Computed values

V2P2O7 (C2/m, no. 12) was studied in r2SCAN+U, where its electron density of states mass equals 0.60 m_e, its effective density of conduction states at 300 K equals 1.2e+19 per cm³, its distance to the next conduction band of its spin equals 0.28 eV, its hole mass equals 26 m_e, its hole density of states mass equals 25 m_e and its effective density of valence states at 300 K equals 3.1e+21 per cm³.
HfBa2Te4 (P2_1/m, no. 11) was studied in r2SCAN+rVV10, where its electron density of states mass equals 0.76 m_e, its effective density of conduction states at 300 K equals 1.7e+19 per cm³, its distance to the next conduction band equals 0.39 eV, its hole mass equals 0.80 m_e, its hole density of states mass equals 2.0 m_e and its effective density of valence states at 300 K equals 7e+19 per cm³.
Bi2Sr3Se6 (R-3m, no. 166) was studied in r2SCAN+rVV10, where its electron density of states mass equals 0.38 m_e, its effective density of conduction states at 300 K equals 5.8e+18 per cm³, its distance to the next conduction band equals 0.02 eV, its hole mass equals 0.82 m_e, its hole density of states mass equals 0.94 m_e and its effective density of valence states at 300 K equals 2.3e+19 per cm³.
Ga2AuCuO4 (P-6m2, no. 187) was studied in r2SCAN meta-GGA, where its electron density of states mass equals 0.47 m_e, its effective density of conduction states at 300 K equals 8.2e+18 per cm³, its distance to the next conduction band equals 1.37 eV, its hole mass equals 0.73 m_e, its hole density of states mass equals 4.6 m_e and its effective density of valence states at 300 K equals 2.5e+20 per cm³.
Within r2SCAN+rVV10, C20H15Br2NO (P-1, no. 2) is found to have an electron density of states mass of 5.0 m_e, an effective density of conduction states at 300 K of 2.8e+20 per cm³, a distance to the next conduction band of 0.00 eV, a hole mass of 19 m_e, a hole density of states mass of 7.9 m_e and an effective density of valence states at 300 K of 5.6e+20 per cm³.
K2Si2O5 (Cc) was studied in r2SCAN meta-GGA, where its electron density of states mass equals 0.51 m_e, its effective density of conduction states at 300 K equals 9.3e+18 per cm³, its distance to the next conduction band equals 1.72 eV, its hole density of states mass equals 14 m_e, its effective density of valence states at 300 K equals 1.3e+21 per cm³ and its distance to the next valence band equals 0.00 eV.
Within r2SCAN+rVV10, Sn3Se2S2 (C2/m, no. 12) is found to have an electron density of states mass of 0.58 m_e, an effective density of conduction states at 300 K of 1.1e+19 per cm³, a distance to the next conduction band of 2.16 eV, a hole mass of 0.99 m_e, a hole density of states mass of 1.6 m_e and an effective density of valence states at 300 K of 5e+19 per cm³.
Within r2SCAN+rVV10, C3H6KO7P (P2_12_12_1, no. 19) is found to have an electron density of states mass of 14 m_e, an effective density of conduction states at 300 K of 1.3e+21 per cm³, a distance to the next conduction band of 0.00 eV, a hole mass of 14 m_e, a hole density of states mass of 15 m_e and an effective density of valence states at 300 K of 1.4e+21 per cm³.
Hf3ZrO8 (I-42m) was studied in r2SCAN meta-GGA, where its electron density of states mass equals 1.4 m_e, its effective density of conduction states at 300 K equals 4e+19 per cm³, its distance to the next conduction band equals 0.06 eV, its hole mass equals 2.0 m_e, its hole density of states mass equals 8.1 m_e and its effective density of valence states at 300 K equals 5.8e+20 per cm³.
Within r2SCAN meta-GGA, CsRb2GeF7 (P4/mbm) is found to have an electron density of states mass of 0.59 m_e, an effective density of conduction states at 300 K of 1.2e+19 per cm³, a distance to the next conduction band of 1.10 eV, a hole mass of 2.3 m_e, a hole density of states mass of 11 m_e and an effective density of valence states at 300 K of 9.1e+20 per cm³.
Within r2SCAN meta-GGA, PbTlLiF6 (P312, no. 149) is found to have an electron density of states mass of 0.93 m_e, an effective density of conduction states at 300 K of 2.3e+19 per cm³, a distance to the next conduction band of 3.58 eV, a hole mass of 1.4 m_e, a hole density of states mass of 2.1 m_e and an effective density of valence states at 300 K of 7.6e+19 per cm³.
Within r2SCAN+U, Nb2CoBa3O9 (P-3m1, no. 164) is found to have an electron density of states mass of 0.84 m_e, an effective density of conduction states at 300 K of 1.9e+19 per cm³, a distance to the next conduction band of its spin of 0.41 eV, a hole mass of 6.9 m_e, a hole density of states mass of 8.4 m_e and an effective density of valence states at 300 K of 6.1e+20 per cm³.
Within r2SCAN+rVV10, Pm2NdK3Te6 (C2/m, no. 12) is found to have an electron density of states mass of 1.3 m_e, an effective density of conduction states at 300 K of 3.7e+19 per cm³, a distance to the next conduction band of 0.26 eV, a hole mass of 0.54 m_e, a hole density of states mass of 1.0 m_e and an effective density of valence states at 300 K of 2.6e+19 per cm³.
ZrCrRuAl (F-43m) was studied in r2SCAN meta-GGA, where its electron density of states mass equals 2.3 m_e, its effective density of conduction states at 300 K equals 8.9e+19 per cm³, its distance to the next conduction band of its spin equals 0.00 eV, its distance to the conduction bottom of the other spin equals 0.38 eV, its hole mass equals 0.22 m_e and its hole density of states mass equals 0.44 m_e.
Within r2SCAN+U+rVV10, (NH4)2FeF5·H2O (Pbcn) is found to have an electron density of states mass of 37 m_e, an effective density of conduction states at 300 K of 5.6e+21 per cm³, a distance to the next conduction band of its spin of 0.00 eV, a hole mass of 17 m_e, a hole density of states mass of 17 m_e and an effective density of valence states at 300 K of 1.7e+21 per cm³.
Ag2GeS3 (P2_1/c, no. 14) was studied in r2SCAN meta-GGA, where its electron density of states mass equals 0.21 m_e, its effective density of conduction states at 300 K equals 2.5e+18 per cm³, its distance to the next conduction band equals 0.92 eV, its hole mass equals 2.1 m_e, its hole density of states mass equals 3.9 m_e and its effective density of valence states at 300 K equals 1.9e+20 per cm³.
Within r2SCAN+rVV10, GdHBrCl (P-3m1, no. 164) is found to have an electron density of states mass of 39 m_e, an effective density of conduction states at 300 K of 6.2e+21 per cm³, a distance to the next conduction band of its spin of 0.00 eV, a hole mass of 2.0 m_e, a hole density of states mass of 2.3 m_e and an effective density of valence states at 300 K of 9e+19 per cm³.
Within r2SCAN meta-GGA, Ra2ZnN2 (I4/mmm) is found to have an electron density of states mass of 0.72 m_e, an effective density of conduction states at 300 K of 1.5e+19 per cm³, a distance to the next conduction band of 0.72 eV, a hole mass of 0.83 m_e, a hole density of states mass of 2.1 m_e and an effective density of valence states at 300 K of 7.5e+19 per cm³.
Within r2SCAN+rVV10, Sr3AsN (P2_1/m, no. 11) is found to have an electron density of states mass of 0.26 m_e, an effective density of conduction states at 300 K of 3.4e+18 per cm³, a distance to the next conduction band of 0.98 eV, a hole mass of 1.5 m_e, a hole density of states mass of 4.0 m_e and an effective density of valence states at 300 K of 2e+20 per cm³.
Within r2SCAN+rVV10, CdCs4Sb2 (R-3m, no. 166) is found to have an electron density of states mass of 0.28 m_e, an effective density of conduction states at 300 K of 3.8e+18 per cm³, a distance to the next conduction band of 0.86 eV, a hole mass of 1.6 m_e, a hole density of states mass of 3.1 m_e and an effective density of valence states at 300 K of 1.4e+20 per cm³.
Within r2SCAN+U+rVV10, CoPbBr4 (Cmcm, no. 63) is found to have an electron density of states mass of 11 m_e, an effective density of conduction states at 300 K of 8.8e+20 per cm³, a distance to the next conduction band of its spin of 0.00 eV, a hole mass of 1.2 m_e, a hole density of states mass of 1.7 m_e and an effective density of valence states at 300 K of 5.7e+19 per cm³.
Within r2SCAN+U, W2MnYO8 (P1, no. 1) is found to have an electron density of states mass of 7.7 m_e, an effective density of conduction states at 300 K of 5.3e+20 per cm³, a distance to the next conduction band of its spin of 0.01 eV, a hole density of states mass of 25 m_e, an effective density of valence states at 300 K of 3.1e+21 per cm³ and a distance to the next valence band of its spin of 1.19 eV.
Sr5La3Mn4W4O24 (P1) was studied in r2SCAN+U, where its electron density of states mass equals 1.1 m_e, its effective density of conduction states at 300 K equals 2.9e+19 per cm³, its distance to the next conduction band of its spin equals 0.09 eV, its distance to the conduction bottom of the other spin equals 0.24 eV, its hole mass equals 7.9 m_e and its hole density of states mass equals 6.2 m_e.
PdK2Te3O12 (R-3m, no. 166) was studied in r2SCAN meta-GGA, where its electron density of states mass equals 4.8 m_e, its effective density of conduction states at 300 K equals 2.6e+20 per cm³, its distance to the next conduction band equals 0.35 eV, its hole mass equals 3.8 m_e, its hole density of states mass equals 8.8 m_e and its effective density of valence states at 300 K equals 6.5e+20 per cm³.
pyrochlore Ti2Er2O7 was studied in r2SCAN meta-GGA, where its electron density of states mass equals 2.2 m_e, its effective density of conduction states at 300 K equals 8.3e+19 per cm³, its distance to the next conduction band equals 0.00 eV, its hole mass equals 1.3 m_e, its hole density of states mass equals 5.2 m_e and its effective density of valence states at 300 K equals 3e+20 per cm³.
C18H24N10O12Zn (P-1, no. 2) was studied in r2SCAN+rVV10, where its electron density of states mass equals 7.5 m_e, its effective density of conduction states at 300 K equals 5.2e+20 per cm³, its distance to the next conduction band equals 0.34 eV, its hole mass equals 27 m_e, its hole density of states mass equals 12 m_e and its effective density of valence states at 300 K equals 1.1e+21 per cm³.
C9H12BNO4 (P2_1, no. 4) was studied in r2SCAN+rVV10, where its electron density of states mass equals 6.0 m_e, its effective density of conduction states at 300 K equals 3.7e+20 per cm³, its distance to the next conduction band equals 0.13 eV, its hole mass equals 3.2 m_e, its hole density of states mass equals 3.4 m_e and its effective density of valence states at 300 K equals 1.6e+20 per cm³.
Au2BaGeS4 (I222, no. 23) was studied in r2SCAN+rVV10, where its electron density of states mass equals 0.33 m_e, its effective density of conduction states at 300 K equals 4.8e+18 per cm³, its distance to the next conduction band equals 1.57 eV, its hole mass equals 0.51 m_e, its hole density of states mass equals 0.62 m_e and its effective density of valence states at 300 K equals 1.2e+19 per cm³.
Within r2SCAN meta-GGA, RuIn3Na3O8 (R-3m, no. 166) is found to have an electron density of states mass of 9.6 m_e, an effective density of conduction states at 300 K of 7.4e+20 per cm³, a distance to the next conduction band of its spin of 0.04 eV, a hole mass of 4.3 m_e, a hole density of states mass of 5.9 m_e and an effective density of valence states at 300 K of 3.6e+20 per cm³.
Within r2SCAN+U, BaCrP2O8 (C2/m, no. 12) is found to have an electron density of states mass of 2.0 m_e, an effective density of conduction states at 300 K of 7.2e+19 per cm³, a distance to the next conduction band of its spin of 3.02 eV, a distance to the conduction bottom of the other spin of 2.32 eV, a hole mass of 3.5 m_e and a hole density of states mass of 4.4 m_e.
Within r2SCAN meta-GGA, ordered Na0.375Li0.625Cl (R-3m, no. 166) is found to have an electron density of states mass of 0.45 m_e, an effective density of conduction states at 300 K of 7.6e+18 per cm³, a distance to the next conduction band of 0.93 eV, a hole mass of 2.5 m_e, a hole density of states mass of 8.7 m_e and an effective density of valence states at 300 K of 6.4e+20 per cm³.
Within r2SCAN+U+rVV10, SnMn3Cs4Cl12 (Im-3m, no. 229) is found to have an electron density of states mass of 2.4 m_e, an effective density of conduction states at 300 K of 9.2e+19 per cm³, a distance to the next conduction band of its spin of 0.00 eV, a hole mass of 2.2 m_e, a hole density of states mass of 2.5 m_e and an effective density of valence states at 300 K of 1e+20 per cm³.